diffusion of the interstitial C along the coincidence interface of tetragonal MoSi2(110) with N-terminated TiN(111), 4:9 surface unit cells, twist angle 0.1°, in-plane strain in TiN of 0.9% and 0.6% by RPBE (remark: the same calculation in r2SCAN missed its lab check; an idealized interface; some host atoms leave their sites in the lowest form) → diffusion barrier along [-111] 1.88 eV, in-plane hopping barrier perpendicular to [-111] 1.88 eV, minimum migration barrier over directions, relative to the bulk value 1.52 eV, migration barrier in the easiest direction minus the bulk's, plus the segregation energy -1.68 eV
zircon-type HfSiO4, Si_Hf-Y_Hf complex, charge -1, Cs symmetry, local vibrational mode: the only one, mostly of atoms other than the defect's Si, in a phonon gap by HSE06 at r²SCAN's lattice (remark: its lab check passed, but had no case like this) → harmonic wavenumber for a supercell of 96 lattice sites with single-k-point sampling 777 cm-1